{"formula": "Zn2BaO3", "sg": "Immm, No. 71", "xc": "r²SCAN", "wavenumber of the strongest IR band [1/cm]": 162, "maximum IR mode intensity [km/mol per formula unit]": 1310, "summed intensity of all IR-active modes per unit volume [km/mol per Å³]": 47.50, "relative contribution of the strongest band to the total infrared intensity [%]": 35, "maximum phonon frequency ω_max at the Gamma point (no NAC) [1/cm]": 552}
{"formula": "GdO4N", "sg": "Aem2, No. 39", "xc": "r²SCAN+rVV10", "wavenumber of the strongest IR band [1/cm]": 1165, "maximum IR mode intensity [km/mol per formula unit]": 1176, "summed intensity of all IR-active modes per unit volume [km/mol per Å³]": 55.34, "relative contribution of the strongest band to the total infrared intensity [%]": 29, "maximum phonon frequency ω_max at the Gamma point (no NAC) [1/cm]": 1644}
{"formula": "Ga2MgSiN4", "sg": "I-42m, No. 121", "xc": "r²SCAN", "wavenumber of the strongest IR band [1/cm]": 621, "maximum IR mode intensity [km/mol per formula unit]": 2469, "summed intensity of all IR-active modes per unit volume [km/mol per Å³]": 88.94, "relative contribution of the strongest band to the total infrared intensity [%]": 32, "maximum phonon frequency ω_max at the Gamma point (no NAC) [1/cm]": 808}